First-principles data

Calculations on a NiSi2(110)/FE-HfO2(001) (Pca2_1)/NiSi2(110) junction at zero bias (short circuit) (8 cation planes thick, fluorite-type NiSi2 strained to fit the film, abrupt single-domain model, polarization counted from cubic fluorite, polarized from bottom to top, with one O moved from the film's outermost layer into the electrode at the bottom interface, one per 79 Å², neutral cell) with LDA on r2SCAN+rVV10 geometries (remark: the same calculation in r2SCAN+rVV10 missed its lab check) yield an energy to transfer that O atom into the electrode of 2.52 eV.